Sc4AlInN6 (space group C2) / r2SCAN / orientationally averaged effective hole mass (harmonic average): 0.564 mₑ
hexagonal MoReS2Se2 (space group #187) / PBE+D3(BJ) / lattice parameter a: 3.259 angstrom / cell length c: 12.16 angstrom / volumetric mass density: 7.481 g cm⁻³ / mean distance to the closest neighbouring atom: 2.458 angstrom
tetragonal Sc2PCl3 (space group #123), uniaxial [110] strain of -1.5% / PBEsol / mean atomic volume: 21.7 Å3/atom
monoclinic Ge4SSeTe2 (space group #12) / PET-OMat-S (machine-learned potential) (remark: without LO-TO splitting) / top zone-centre optical mode: 162 cm-1